Fe2Co3Pt4 (C2/m, monoclinic), (001)-oriented surface, 22.5 Å film by DFT-r2SCAN => surface energy 2.25 J/m2
WN (Pm-3m, cubic), (110)-oriented surface, 12.5 Å film by DFT-PBEsol => surface energy 3.71 J/m2